Calculated properties

| crystal | case | functional | result |
|---|---|---|---|
| aqueous [Ni(C2O4)(H2O)4] | octahedral, triplet, ligand bound by 2 carboxyl O; ligand, in any protonation state: oxalate | ωB97M-V/SMD//B3LYP-D4 with no outer waters | highest occupied orbital eigenvalue εH -9.578 eV; lowest unoccupied MO energy (orbital may be spatially diffuse) 0.570 eV; solvation energy ΔE_solv in implicit solvent -300.3 kJ mol⁻¹; molecular electric dipole moment 22.74 D |
| aqueous [Fe(C4H4O6)(H2O)4]⁺ ion | octahedral, sextet, ligand bound by 1 alcohol O and 1 carboxyl O, protonated at alcohol O and carboxyl O; ligand, in any protonation state: L-tartrate | ωB97M-V/SMD//B3LYP-D4 with no outer waters | highest occupied orbital eigenvalue εH -10.208 eV; lowest unoccupied MO energy (orbital may be spatially diffuse) -1.356 eV; solvation energy ΔE_solv in implicit solvent -419.2 kJ mol⁻¹; electric dipole moment μ (centre-of-mass origin) 20.61 D |
| [Fe(C6H5O7)(H2O)3]− in water | octahedral, quintet, ligand bound by 1 alcohol OH and 2 carboxyl O, protonated at coordinated alcohol O; ligand, in any protonation state: citrate | ωB97M-V/SMD//B3LYP-D4 with no outer waters | highest occupied orbital eigenvalue εH -8.228 eV; lowest unoccupied MO energy (orbital may be spatially diffuse) 0.619 eV; solvation energy ΔE_solv in implicit solvent -474.4 kJ mol⁻¹; electric dipole moment μ (centre-of-mass origin) 25.88 D |
| [Hf(OH)6]²⁻ dissolved in water | octahedral, singlet | ωB97M-V/SMD//B3LYP-D4 with no outer waters | highest occupied orbital eigenvalue εH -9.742 eV; lowest unoccupied MO energy (orbital may be spatially diffuse) 0.902 eV; solvation energy ΔE_solv in implicit solvent -929.7 kJ mol⁻¹; electric dipole moment μ (centre-of-mass origin) 4.45 D |
| aqueous [In(CN)(H2O)6]²⁺ | pentagonal bipyramidal, singlet, ligand bound by 1 C; ligand, in any protonation state: cyanide | ωB97M-V/SMD//B3LYP-D4 with no outer waters | highest occupied orbital eigenvalue εH -12.099 eV; lowest unoccupied MO energy (orbital may be spatially diffuse) 0.075 eV; solvation energy ΔE_solv in implicit solvent -1032.9 kJ mol⁻¹; electric dipole moment μ (centre-of-mass origin) 16.87 D |
| [Sn(SO4)(OH)2(H2O)3] species in an aqueous medium | octahedral, singlet, ligand bound by 1 sulfuryl O; ligand, in any protonation state: sulfate | ωB97M-V/SMD//B3LYP-D4 with no outer waters | highest occupied orbital eigenvalue εH -10.422 eV; lowest unoccupied MO energy (orbital may be spatially diffuse) 0.028 eV; solvation energy ΔE_solv in implicit solvent -260.4 kJ mol⁻¹; molecular electric dipole moment 19.34 D |
| [Ir(NH3)3(H2O)3]3+ (solvent: water) | octahedral, singlet | ωB97M-V/SMD//B3LYP-D4 with no outer waters | highest occupied orbital eigenvalue εH -10.337 eV; lowest unoccupied MO energy (orbital may be spatially diffuse) 0.386 eV; solvation energy ΔE_solv in implicit solvent -1894.0 kJ mol⁻¹; electric dipole moment μ (centre-of-mass origin) 3.28 D |
| [Cu(CO3)(H2O)2]− in water | T-shaped, singlet, ligand bound by 1 O; ligand, in any protonation state: carbonate | ωB97M-V/SMD//B3LYP-D4 with no outer waters | highest occupied orbital eigenvalue εH -8.321 eV; lowest unoccupied MO energy (orbital may be spatially diffuse) 0.650 eV; solvation energy ΔE_solv in implicit solvent -421.1 kJ mol⁻¹; electric dipole moment μ (centre-of-mass origin) 21.16 D |
| aqueous-phase [Ru(C2H3N3)(OH)(H2O)4]2+ | octahedral, doublet, ligand bound by 1 ring N, protonated at ring N; ligand, in any protonation state: 1,2,4-triazole | ωB97M-V/SMD//B3LYP-D4 with no outer waters | highest occupied orbital eigenvalue εH -9.439 eV; lowest unoccupied MO energy (orbital may be spatially diffuse) -0.782 eV; solvation energy ΔE_solv in implicit solvent -855.5 kJ mol⁻¹; electric dipole moment μ (centre-of-mass origin) 4.84 D |
| [Cu(NO3)2(H2O)2]− in water | tetrahedral, singlet, ligand bound by 2 O; ligand, in any protonation state: nitrate | ωB97M-V/SMD//B3LYP-D4 with no outer waters | highest occupied orbital eigenvalue εH -8.365 eV; lowest unoccupied MO energy (orbital may be spatially diffuse) 0.667 eV; solvation energy ΔE_solv in implicit solvent -214.5 kJ mol⁻¹; electric dipole moment μ (centre-of-mass origin) 5.06 D |
| aqueous [NbOCl2(OH)2(H2O)]⁻ | distorted octahedral, singlet | ωB97M-V/SMD//B3LYP-D4 with no outer waters | highest occupied orbital eigenvalue εH -9.891 eV; lowest unoccupied MO energy (orbital may be spatially diffuse) 0.626 eV; solvation energy ΔE_solv in implicit solvent -287.4 kJ mol⁻¹; electric dipole moment μ (centre-of-mass origin) 10.76 D |
| aqueous [B(C3H2O4)(OH)2]⁻ | tetrahedral, singlet, ligand bound by 2 carboxyl O; ligand, in any protonation state: malonate | ωB97M-V/SMD//B3LYP-D4 with no outer waters | highest occupied orbital eigenvalue εH -10.155 eV; lowest unoccupied MO energy (orbital may be spatially diffuse) 0.773 eV; solvation energy ΔE_solv in implicit solvent -254.2 kJ mol⁻¹; electric dipole moment μ (centre-of-mass origin) 1.88 D |
| [Cu(C5H7O2)(OH)]− in water | T-shaped, singlet, ligand bound by 2 carbonyl O; ligand, in any protonation state: acetylacetonate | ωB97M-V/SMD//B3LYP-D4 with no outer waters | highest occupied orbital eigenvalue εH -7.701 eV; lowest unoccupied MO energy (orbital may be spatially diffuse) 0.901 eV; solvation energy ΔE_solv in implicit solvent -272.5 kJ mol⁻¹; electric dipole moment μ (centre-of-mass origin) 10.51 D |
| [RuF2(H2O)4] species in an aqueous medium | octahedral, singlet | ωB97M-V/SMD//B3LYP-D4 with no outer waters | highest occupied orbital eigenvalue εH -7.382 eV; lowest unoccupied MO energy (orbital may be spatially diffuse) 0.583 eV; solvation energy ΔE_solv in implicit solvent -214.9 kJ mol⁻¹; molecular electric dipole moment 12.81 D |
| aqueous [Co(C6H4NO2)(H2O)4]⁺ ion | octahedral, quartet, ligand bound by 1 carboxyl O and 1 ring N; ligand, in any protonation state: picolinate | ωB97M-V/SMD//B3LYP-D4 with no outer waters | highest occupied orbital eigenvalue εH -9.751 eV; lowest unoccupied MO energy (orbital may be spatially diffuse) 0.282 eV; solvation energy ΔE_solv in implicit solvent -411.4 kJ mol⁻¹; electric dipole moment μ (centre-of-mass origin) 19.97 D |
| aqueous-phase [In(NH3)(OH)(H2O)4]2+ | octahedral, singlet | ωB97M-V/SMD//B3LYP-D4 with no outer waters | highest occupied orbital eigenvalue εH -10.887 eV; lowest unoccupied MO energy (orbital may be spatially diffuse) -0.025 eV; solvation energy ΔE_solv in implicit solvent -971.5 kJ mol⁻¹; electric dipole moment μ (centre-of-mass origin) 9.27 D |